Si7C (space group #12), +2.25% biaxial strain in the (001) plane
functional: r²SCAN
lattice parameter a: 24.56 Å
b: 3.728 Å
c lattice constant: 6.301 Å
crystallographic density D_x: 2.412 g/cm3
average nearest-neighbor distance ⟨d_NN⟩: 2.163 Å
minimum distance from C to its nearest neighbors: 1.969 Å

CdTi4P4S (space group #139), at 8 GPa
functional: GGA-PBEsol
lattice parameter a: 8.350 Å
c lattice constant: 4.885 Å
crystallographic density D_x: 4.483 g/cm3
average nearest-neighbor distance ⟨d_NN⟩: 2.371 Å
minimum distance from S to its nearest neighbors: 2.443 Å
distance from S to its farthest first-shell neighbor: 2.529 Å

NiFe (space group #166), -1% uniaxial strain along [0001]
functional: GGA-PBEsol
lattice parameter a: 2.478 Å
c lattice constant: 12.09 Å
crystallographic density D_x: 8.880 g/cm3
average nearest-neighbor distance ⟨d_NN⟩: 2.471 Å
minimum distance from Fe to its nearest neighbors: 2.471 Å
distance from Fe to its farthest first-shell neighbor: 2.478 Å
observed: unstrained NiFe (tetrataenite, P4/mmm): density 8.275 g/cm³ (calculated from cell)

stannite Ag2ZnSnTe4, -1.5% uniaxial strain along [001]
functional: GGA-PBEsol
lattice parameter a: 6.274 Å
c lattice constant: 12.58 Å
crystallographic density D_x: 6.107 g/cm3
average nearest-neighbor distance ⟨d_NN⟩: 2.686 Å
minimum distance from Ag to its nearest neighbors: 2.712 Å
distance from Ag to its farthest first-shell neighbor: 2.712 Å